When a (001)-oriented surface of triclinic ZnInGaTe3S (P1, No. 1) (terminated by a half-occupied layer of Ga, with 2 Te beneath, from the bulk band edges) is calculated with hybrid DFT (HSE06), the conduction band minimum below the vacuum level is 3.48 eV.
We ran DFT (r2SCAN) on the (110) surface of Cu2CdSiS4 (Pmn21) (ending in CdS over CuS, from the bulk band edges) and found that its conduction band minimum below the vacuum level is 3.53 eV.
We ran r2SCAN+rVV10 on a (010)-oriented surface of orthorhombic Ba2BiInSe5 (Cmc2_1, No. 36) (Se-terminated, with Se beneath, from the bulk band edges) and found that its conduction band minimum below the vacuum level is 4.53 eV.
When a (101)-oriented surface of L-SbOF (Pnma, No. 62) (F-terminated, with Sb beneath, from the bulk band edges) is calculated with hybrid DFT (HSE06), the conduction band minimum below the vacuum level is 1.83 eV.
We ran hybrid DFT (HSE06) on a (10-1)-oriented surface of monoclinic SrBiO3 (O-terminated, with O and O beneath, from the bulk band edges) and found that its conduction band minimum below the vacuum level is 3.56 eV.
When a (100)-oriented surface of orthorhombic Cs2MoS4 (Pnma, No. 62) (CsS-terminated, with CsS2 beneath, from the bulk band edges) is calculated with hybrid DFT (HSE06), the conduction band minimum below the vacuum level is 3.08 eV.
When a (001)-oriented surface of orthorhombic BaUO4 (Pbcm, No. 57) (O-terminated, with UO beneath, from the bulk band edges) is calculated with DFT (r2SCAN), the conduction band minimum below the vacuum level is 3.30 eV.
When a (01-12)-oriented surface of rhombohedral MnZr(BO3)2 (R-3, No. 148) (terminated by a half-occupied layer of O, with a half-occupied layer of B2O2, a half-occupied layer of O and MnZr beneath, from the bulk band edges) is calculated with hybrid DFT (HSE06), the conduction band minimum below the vacuum level is 2.83 eV.
We ran hybrid DFT (HSE06) on a (100)-oriented surface of monoclinic FeSbS (P2_1/c, No. 14) (Sb-terminated, with Fe beneath, from the bulk band edges) and found that its conduction band minimum below the vacuum level is 3.90 eV.
We ran r2SCAN+U on a (100)-oriented surface of orthorhombic perovskite NdTiO3 (terminated by 2 O, with Nd beneath, from the bulk band edges) (remark: 4f levels left out) and found that its conduction band minimum below the vacuum level is 2.32 eV.
We ran DFT (r2SCAN) on the (100) surface of CaGeO3 perovskite (Pnma) (ending in 2 O over Ca, from the bulk band edges) and found that its conduction band minimum below the vacuum level is 4.29 eV.
We ran hybrid DFT (HSE06) on the (001) surface of Sn5Se4 (P21/c) (ending in Sn over Se, from the bulk band edges) and found that its conduction band minimum below the vacuum level is 4.51 eV.
We ran hybrid DFT (HSE06) on a (010)-oriented surface of monoclinic ordered Zr0.5Ti0.5O2 (P2/c, No. 13) (terminated by 2 O, with Zr beneath, from the bulk band edges) and found that its conduction band minimum below the vacuum level is 4.23 eV.
We ran hybrid DFT (HSE06) on the (-111) surface of Sn2Se3S (P-1) (ending in 2 Se over 2 Sn, from the bulk band edges) and found that its conduction band minimum below the vacuum level is 5.38 eV.
When the (10-11) surface of Ca3SeS2 (P-3m1) (ending in half a plane of Ca over S, Ca and Se, from the bulk band edges) is calculated with DFT (r2SCAN), the conduction band minimum below the vacuum level is 1.99 eV.
We ran DFT (r2SCAN) on a (100)-oriented surface of monoclinic CaTi2F10 (C2, No. 5) (terminated by 2 F, with CaTi2F6 beneath, from the bulk band edges) and found that its conduction band minimum below the vacuum level is 5.51 eV.